Calculated properties

monoclinic Al2GaZnSiN5 [#4], point defect Hf_{Al} / a hydrogen-like model (on r²SCAN's band mass) (remark: a hydrogen-like estimate) / ionisation energy of the Hf donor (E_CBM − ED) from HSE06 0.05 eV / HSE06 energy separation between the deepest defect level and the nearest band edge 0.05 eV